DFT results

Calculations on the gas-phase reaction [MnI2]2 → 2 MnI2 with a collision-limit estimate on PBE0-D3(BJ) (remark: not checked against measurements; a ground state's spin is unsure) yield a log10(k∞,max/s⁻¹) at 200 °C of 2.3, a log10(k∞,max/s⁻¹) at 300 °C of 5.1 and a log10(k∞,max/s⁻¹) at 400 °C of 7.1.

With a collision-limit estimate on ωB97M-V//PBE0-D3(BJ), we obtain for the gas-phase reaction VF4 → VF3 + F (remark: not checked against measurements; unsure, as CCSD(T) disagrees) a log10(k∞,max/s⁻¹) at 200 °C of -31.1, a log10(k∞,max/s⁻¹) at 300 °C of -22.7 and a log10(k∞,max/s⁻¹) at 400 °C of -16.7.

Calculations on the gas-phase reaction Mg(acac)2(NH3) → Mg(acac)2 + NH3 (acac: acetylacetonato) with a collision-limit estimate on ωB97M(2)//PBE0-D3(BJ) (remark: not checked against measurements) yield a log10(k∞,max/s⁻¹) at 200 °C of 10.2, a log10(k∞,max/s⁻¹) at 300 °C of 11.2 and a log10(k∞,max/s⁻¹) at 400 °C of 11.9.

Calculations on the gas-phase reaction [AlHMe2]2 → 2 AlHMe2 with a collision-limit estimate on ωB97M(2)//PBE0-D3(BJ) (remark: not checked against measurements) yield a log10(k∞,max/s⁻¹) at 200 °C of 3.8, a log10(k∞,max/s⁻¹) at 300 °C of 6.5 and a log10(k∞,max/s⁻¹) at 400 °C of 8.4.

With a collision-limit estimate on PBE0-D3(BJ), we obtain for the gas-phase reaction GeH3(NHMe) → GeH3 + NHMe (remark: not checked against measurements) a log10(k∞,max/s⁻¹) at 200 °C of -15.6, a log10(k∞,max/s⁻¹) at 300 °C of -9.7 and a log10(k∞,max/s⁻¹) at 400 °C of -5.6.

With a collision-limit estimate on PBE0-D3(BJ), we obtain for the gas-phase reaction PtI2 → PtI + I (remark: not checked against measurements; spin-orbit coupling is treated only roughly) a log10(k∞,max/s⁻¹) at 200 °C of -10.2, a log10(k∞,max/s⁻¹) at 300 °C of -5.4 and a log10(k∞,max/s⁻¹) at 400 °C of -2.1.

Calculations on the gas-phase reaction Li(iPr-amd) → Li + iPr-amd (iPr-amd: N,N'-diisopropylacetamidinato) with a collision-limit estimate on r2SCAN-D4//PBE0-D3(BJ) (remark: not checked against measurements) yield a log10(k∞,max/s⁻¹) at 200 °C of -21.5, a log10(k∞,max/s⁻¹) at 300 °C of -14.8 and a log10(k∞,max/s⁻¹) at 400 °C of -10.1.

With a collision-limit estimate on CCSD(T)//PBE0-D3(BJ), we obtain for the gas-phase reaction Nb(NtBu)H3 → Nb(NtBu)H2 + H (remark: not checked against measurements) a log10(k∞,max/s⁻¹) at 200 °C of -16.2, a log10(k∞,max/s⁻¹) at 300 °C of -10.4 and a log10(k∞,max/s⁻¹) at 400 °C of -6.3.

With a collision-limit estimate on CCSD(T)//PBE0-D3(BJ), we obtain for the gas-phase reaction BiH2(iBu) → BiH2 + iBu (remark: not checked against measurements) a log10(k∞,max/s⁻¹) at 200 °C of -3.0, a log10(k∞,max/s⁻¹) at 300 °C of 0.8 and a log10(k∞,max/s⁻¹) at 400 °C of 3.5.

Calculations on the gas-phase reaction BiMe2(iPr) → BiMe2 + iPr with a collision-limit estimate on PBE0-D3(BJ) (remark: not checked against measurements) yield a log10(k∞,max/s⁻¹) at 200 °C of -0.3, a log10(k∞,max/s⁻¹) at 300 °C of 3.2 and a log10(k∞,max/s⁻¹) at 400 °C of 5.6.

Calculations on the gas-phase reaction Zr(MeCp)(NMe2)3 → Zr(MeCp)(NMe2)2 + NMe2 with a collision-limit estimate on PBE0-D3(BJ) (remark: not checked against measurements) yield a log10(k∞,max/s⁻¹) at 200 °C of -16.6, a log10(k∞,max/s⁻¹) at 300 °C of -10.2 and a log10(k∞,max/s⁻¹) at 400 °C of -5.7.

With a collision-limit estimate on r2SCAN-D4//PBE0-D3(BJ), we obtain for the gas-phase reaction V(OiPr)4 → V(OiPr)3 + OiPr (remark: not checked against measurements) a log10(k∞,max/s⁻¹) at 200 °C of -19.5, a log10(k∞,max/s⁻¹) at 300 °C of -12.4 and a log10(k∞,max/s⁻¹) at 400 °C of -7.4.

Calculations on the gas-phase reaction [Be(OiPr)2]2 → 2 Be(OiPr)2 with a collision-limit estimate on CCSD(T)//PBE0-D3(BJ) (remark: not checked against measurements) yield a log10(k∞,max/s⁻¹) at 200 °C of -5.6, a log10(k∞,max/s⁻¹) at 300 °C of -0.8 and a log10(k∞,max/s⁻¹) at 400 °C of 2.6.

Calculations on the gas-phase reaction AlCl3(PH3) → AlCl3 + PH3 with a collision-limit estimate on r2SCAN-D4//PBE0-D3(BJ) (remark: not checked against measurements) yield a log10(k∞,max/s⁻¹) at 200 °C of 8.3, a log10(k∞,max/s⁻¹) at 300 °C of 9.8 and a log10(k∞,max/s⁻¹) at 400 °C of 10.9.

Calculations on the gas-phase reaction Li(NEtMe) → Li + NEtMe with a collision-limit estimate on ωB97M-V//PBE0-D3(BJ) (remark: not checked against measurements) yield a log10(k∞,max/s⁻¹) at 200 °C of -10.7, a log10(k∞,max/s⁻¹) at 300 °C of -5.9 and a log10(k∞,max/s⁻¹) at 400 °C of -2.6.

Calculations on the gas-phase reaction ReI4 → ReI3 + I with a collision-limit estimate on CCSD(T)//PBE0-D3(BJ) (remark: not checked against measurements; a ground state's spin is unsure) yield a log10(k∞,max/s⁻¹) at 200 °C of -5.0, a log10(k∞,max/s⁻¹) at 300 °C of -1.1 and a log10(k∞,max/s⁻¹) at 400 °C of 1.7.

With a collision-limit estimate on r2SCAN-D4//PBE0-D3(BJ), we obtain for the gas-phase reaction Cu(acac)(thf) → Cu(acac) + THF (acac: acetylacetonato, thf: tetrahydrofuran) (remark: not checked against measurements) a log10(k∞,max/s⁻¹) at 200 °C of 8.0, a log10(k∞,max/s⁻¹) at 300 °C of 9.7 and a log10(k∞,max/s⁻¹) at 400 °C of 11.0.

With a collision-limit estimate on r2SCAN-D4//PBE0-D3(BJ), we obtain for the gas-phase reaction [InMe2Cl]2 → 2 InMe2Cl (remark: not checked against measurements) a log10(k∞,max/s⁻¹) at 200 °C of 3.1, a log10(k∞,max/s⁻¹) at 300 °C of 5.8 and a log10(k∞,max/s⁻¹) at 400 °C of 7.6.

With a collision-limit estimate on r2SCAN-D4//PBE0-D3(BJ), we obtain for the gas-phase reaction Be(NEtMe)2 → Be(NEtMe) + NEtMe (remark: not checked against measurements) a log10(k∞,max/s⁻¹) at 200 °C of -23.7, a log10(k∞,max/s⁻¹) at 300 °C of -16.1 and a log10(k∞,max/s⁻¹) at 400 °C of -10.7.

Calculations on the gas-phase reaction Zr(OMe)4(OMe2) → Zr(OMe)4 + Me2O with a collision-limit estimate on r2SCAN-D4//PBE0-D3(BJ) (remark: not checked against measurements) yield a log10(k∞,max/s⁻¹) at 200 °C of 12.3.

Calculations on the gas-phase reaction GeBr → Ge + Br with a collision-limit estimate on ωB97M(2)//PBE0-D3(BJ) (remark: not checked against measurements) yield a log10(k∞,max/s⁻¹) at 200 °C of -22.3, a log10(k∞,max/s⁻¹) at 300 °C of -15.9 and a log10(k∞,max/s⁻¹) at 400 °C of -11.4.

With a collision-limit estimate on r2SCAN-D4//PBE0-D3(BJ), we obtain for the gas-phase reaction RuCp(dmpd) → Ru(dmpd) + Cp (dmpd: 2,4-dimethylpentadienyl) (remark: not checked against measurements) a log10(k∞,max/s⁻¹) at 200 °C of -34.4, a log10(k∞,max/s⁻¹) at 300 °C of -24.7 and a log10(k∞,max/s⁻¹) at 400 °C of -17.8.

Calculations on the gas-phase reaction PbCl3 → PbCl2 + Cl with a collision-limit estimate on ωB97M-V//PBE0-D3(BJ) (remark: not checked against measurements) yield a log10(k∞,max/s⁻¹) at 200 °C of 4.6, a log10(k∞,max/s⁻¹) at 300 °C of 6.7 and a log10(k∞,max/s⁻¹) at 400 °C of 8.1.

With a collision-limit estimate on ωB97M-V//PBE0-D3(BJ), we obtain for the gas-phase reaction TiCl3(SH) → TiCl3 + SH (remark: not checked against measurements; unsure, as CCSD(T) disagrees) a log10(k∞,max/s⁻¹) at 200 °C of -10.0, a log10(k∞,max/s⁻¹) at 300 °C of -5.3 and a log10(k∞,max/s⁻¹) at 400 °C of -2.0.